DFT results

Compound & Space group & Theory & Result \\
\hline
ZrWNbC$_{3}$ & P3m1, trigonal & DFT-PBE & N(E) within ~0.2 eV of E$_{F}$ 0.358 states/eV per atom \\
D022-TiGa$_{3}$ & - & WC & N(E) within ~0.2 eV of E$_{F}$ 0.373 states/eV per atom; average band velocity magnitude at E$_{F}$ 5.422 10⁵ m/s \\